First-principles data

When Sn diffusion in bulk Ru is calculated with PBEsol (remark: the same calculation in r2SCAN missed its lab check), the energy penalty for substitutional occupancy by Sn relative to its most stable state there is 0.00 eV and the ΔE(Sn_Ru–V_Ru) vs. the lowest-energy Sn configuration there is 2.44 eV.
We ran PBEsol on diffusion of Sn along the coincidence interface between Cu(111) and Ti-terminated TiN(111) (matched at 4:3 surface cells, rotated by 30°, TiN strained by -2.4% and -2.4%) (remark: the same calculation in r2SCAN missed its lab check; an idealized interface) and found that its energy penalty for substitutional occupancy by Sn relative to its most stable state there is 0.00 eV and its ΔE(Sn_Cu–V_Cu) vs. the lowest-energy Sn configuration there is 0.49 eV.